Simulation summary

the reaction CHCHNH* → CHCHN* + H* on Ni/Si-terminated NiSi(010) (axes b < a < c) by RPBE//rev-vdW-DF2 -> activation energy from the adsorbed reactant 1.23 eV
reaction Rh(C2H4)2(acac)* → Rh(CH3C(O)CHC(CH2)O)(C2H4)2* + H* on Rh(211) precovered with 1.7 acac per nm², 1.78 nm² cell, acac: acetylacetonate by RPBE//rev-vdW-DF2 (remark: the reactant is unbound in this method, so this means little) -> activation energy from the adsorbed reactant 0.89 eV
reaction MoH2Cp2* → MoH2(cyclo[CCHCHCHCH])(Cp)* + H* on Mo(321) precovered with 10.8 NH per nm², lateral cell area: 1.67 nm² by rev-vdW-DF2 (remark: this method missed its lab check on clean surfaces' barriers; a pose with a barely broken bond is lower; an adsorbed state may be short-lived) -> activation energy from the adsorbed reactant 0.97 eV
the reaction chd* → cyclo[CH2CHCHCHCHCH]* + H* on Ir(111) precovered with 3.1 acac per nm², 1.61 nm² cell, acac: acetylacetonate, chd: 1,3-cyclohexadiene by optB88-vdW//rev-vdW-DF2 (remark: the same calculation in rev-vdW-DF2 missed its lab check on clean surfaces' barriers; the layer has a lower arrangement that the search missed; the layer rearranges into a higher form than its reference, and a lower one may exist; the search may have missed a lower arrangement of the layer) -> activation energy from the adsorbed reactant 1.25 eV, transition-state energy referenced to the vapour-phase reactant 0.70 eV